Simulation summary

one O-for-Si substitution 4.4 Å deep in tetragonal WSi₂(112) with Si termination, structural relaxation displaces oxygen from the site / rev-vdW-DF2 / distance from O to the nearest W: 2.21 Å